Computed values

[scalar-relativistic CCSD(T)] single gas-phase pair of neutral Ni and Hf atoms, vs. E_cm, classical scattering on the repulsive part of V(r), lowest state found (remark: not checked against measurements; less sure, as one determinant describes the pair poorly): momentum transfer cross-section σ_mt at a collision energy of 100 eV = 3.91 Å², momentum transfer cross-section σ_mt at a collision energy of 300 eV = 2.60 Å²